Calculations on the reaction Si3H8 → Si2H5* + SiH3* on clean Si₀.₅Ge₀.₅(100)-p(2×2) with buckled dimers (at a gas pressure of 10 Pa, in a 1.22 nm² simulation cell) with transition-state theory on optB88-vdW//r2SCAN+rVV10 (remark: r2SCAN+rVV10 missed its lab check on sticking probabilities; a lower path may exist; one random arrangement of the alloy; with estimated vibrations) yield a base-10 logarithm of the unimolecular rate constant from the adsorbed state in s⁻¹ at 250 °C of 4.9.
With HSE06-D3(BJ)//r2SCAN+rVV10, we obtain for the reaction O-H* + HfCl4 → O-HfCl3* + HCl at a full inhibitor layer of pivalic acid (bound by tBuCOOH + OH* → C5H9O2* + H2O; 3.3 per nm²), less one molecule per cell, on amorphous HfO₂ with 6.7 OH/nm² (1.19 nm² surface unit cell) (remark: not checked against measurements; one patch of a glass that a learned potential made) a ΔEr for non-interacting reactants going to non-interacting products of -0.93 eV.
Calculations on (diisopropylamino)silane adsorbed on a full inhibitor layer of aniline (bound by aniline → C6H6N* + ½ H2; 2.7 per nm²) on pristine W(110) (1.48 nm² surface unit cell) with optB88-vdW//r2SCAN+rVV10 (remark: not checked against measurements; the inhibitors move aside, over an unknown barrier) yield an adsorption energy of the intact molecule, negative when bound of -1.53 eV.
Calculations on the reaction C4H3S* + H2 → thiophene + H* at a full inhibitor layer of thiophene (bound by thiophene → C4H3S* + ½ H2; 4.7 per nm²) on bare Cu(111) (1.48 nm² cell, gas at 10 Pa) with transition-state theory on rev-vdW-DF2//r2SCAN+rVV10 (remark: r2SCAN+rVV10 missed its lab check on layers' densities and losses) yield an Arrhenius activation energy of the surface reaction starting from the adsorbed state at 250 °C of 1.04 eV, a base-10 logarithm of the unimolecular rate constant from the adsorbed state in s⁻¹ at 250 °C of -0.2, a log10 of the reverse rate constant in s⁻¹ at 250 °C of -3.4, an Ea for desorption of the gaseous product (Arrhenius, 250 °C) of 0.51 eV, a log10(k_des/s⁻¹) of the gaseous product at 250 °C of 10.8 and a log10 of the reactive sticking probability at 250 °C of -12.8.
Calculations on the reaction Mo(CO)6 → Mo(CO)5* + CO* at a full inhibitor layer of 1-hexyne (bound by BuCCH → C6H9* + ½ H2; 5.6 per nm²), less one molecule per cell, on bare TiN(100) (1.78 nm² cell, gas at 10 Pa) with transition-state theory on optB88-vdW//r2SCAN+rVV10 (remark: not checked against measurements; from a constrained structure, not a true saddle; with estimated vibrations) yield an Arrhenius activation energy of the surface reaction starting from the adsorbed state at 250 °C of 1.40 eV, a base-10 logarithm of the unimolecular rate constant from the adsorbed state in s⁻¹ at 250 °C of -2.9, a log10 of the reverse rate constant in s⁻¹ at 250 °C of 7.2 and a log10 of the gross forward rate per site in s⁻¹ at 250 °C, not corrected for the reverse reaction of -8.6.
With RPBE//r2SCAN+rVV10, we obtain for the reaction C2H3O2* → C2H2O + HO* at a full inhibitor layer of acetic acid (bound by AcOH → C2H3O2* + ½ H2; 7.2 per nm²) on bare Pt(111) (1.67 nm² cell) (remark: r2SCAN+rVV10 missed its lab check on layers' densities and losses; a higher saddle may lie on the way; the saddle may be that of another motion) an activation energy Ea of 3.14 eV.
Calculations on the reaction C4H9S* → C4H9* + S* at a full inhibitor layer of butanethiol (bound by BuSH → C4H9S* + ½ H2; 5.9 per nm²) on pristine Mo(110) (1.54 nm² surface unit cell) with transition-state theory on optB88-vdW//r2SCAN+rVV10 (remark: r2SCAN+rVV10 missed its lab check on layers' densities and losses; a structure isn't fully relaxed; the products may lie far above their lowest places; with estimated vibrations) yield a log10 of the reverse rate constant in s⁻¹ at 250 °C of 4.2.
Calculations on (cyclopentadienyl)tris(dimethylamido)hafnium adsorbed on a full inhibitor layer of butyl(dimethylamino)dimethylsilane (bound by SiMe2(nBu)(NMe2) → SiC8H20N* + ½ H2; 1.9 per nm²), less one molecule per cell, on pristine Ru(0001) (1.57 nm² surface unit cell) with r2SCAN+rVV10 yield a closest C···Ru contact, C of the molecule to Ru of the surface of 2.12 Å, a precursor Hf height above the top non-hydrogen atom of the undisturbed layer of -2.6 Å and a net molecular charge in the adsorbed state (Bader partitioning) of -0.39 e.
Calculations on the reaction O-H* + Ru(EtCp)(dmpd) → O-Ru(EtCp)* + Hdmpd (Ru(EtCp)(dmpd) = (2,4-dimethylpentadienyl)(ethylcyclopentadienyl)ruthenium) at a full inhibitor layer of (dimethylamino)trimethylsilane (bound by SiMe3(NMe2) + H* → SiC3H9* + C2H7N; 2.8 per nm²), less one molecule per cell, on amorphous SiO₂ with 4.1 OH/nm² (at a gas pressure of 10 Pa, in a 1.45 nm² simulation cell) with transition-state theory on ωB97M-V//r2SCAN+rVV10 (remark: not checked against measurements; from a constrained structure, not a true saddle; one patch of a glass that a learned potential made; the slab has a lower form; the top may be a constrained point on the way into the layer; with estimated vibrations) yield a base-10 logarithm of the unimolecular rate constant from the adsorbed state in s⁻¹ at 250 °C of -3.8, a log10 of the reverse rate constant in s⁻¹ at 250 °C of 3.3 and a log10 of the reactive sticking probability at 250 °C of -15.0.
With transition-state theory on r2SCAN+rVV10, we obtain for the reaction Ru(PhEt)* + H2 → RuH(PhEt)* + H* (with that H on an atom that held the fragment) on amorphous WO3 with 4.1 OH per nm² (a model of tungsten's native oxide), carrying the product of Ru(PhEt)(Et-chd) → Ru(PhEt)* + Et-chd (at a gas pressure of 10 Pa, in a 1.46 nm² simulation cell) (remark: not checked against measurements; a lower path may exist; one patch of a glass that a learned potential made; the precursor's own reaction is doubtful) an Arrhenius activation energy of the surface reaction starting from the adsorbed state at 250 °C of 0.57 eV, a log10(A / s⁻¹) for the reaction from the adsorbed state at 250 °C of 12.2, a base-10 logarithm of the unimolecular rate constant from the adsorbed state in s⁻¹ at 250 °C of 6.7, a log10 of the reverse rate constant in s⁻¹ at 250 °C of 8.8 and a log10 of the gross forward rate per site in s⁻¹ at 250 °C, not corrected for the reverse reaction of -1.1.
With transition-state theory on r2SCAN+rVV10, we obtain for the reaction MoO2Cl* + H2 → MoHOCl(OH)* on wurtzite CoO(0001) with 5.7 bridging OH per nm² (a model of cobalt's native oxide), carrying the product of MoO2Cl2 → MoO2Cl* + Cl* (at a gas pressure of 10 Pa, in a 1.40 nm² simulation cell) (remark: not checked against measurements; other bonds change too; with estimated vibrations) a log10(A / s⁻¹) for the reaction from the adsorbed state at 250 °C of 10.5 and a base-10 logarithm of the unimolecular rate constant from the adsorbed state in s⁻¹ at 250 °C of -3.8.
Calculations on HfCl4 adsorbed on GaN(0001), with OH on three in four of the top Ga atoms and H2O on the rest (1.05 nm² cell) with transition-state theory on HSE06-D3(BJ)//r2SCAN+rVV10 (remark: not checked against measurements; includes a surface proton's move; the polar slab has an unscreened field; the slab has a lower form) yield an Arrhenius activation energy for molecular desorption (250 °C) of 2.19 eV, a decadic logarithm of the molecular desorption rate constant in s⁻¹ at 150 °C of -7.2, a decadic logarithm of the molecular desorption rate constant in s⁻¹ at 250 °C of -2.2, a decadic logarithm of the molecular desorption rate constant in s⁻¹ at 350 °C of 1.2 and a decadic logarithm of the molecular desorption rate constant in s⁻¹ at 450 °C of 3.6.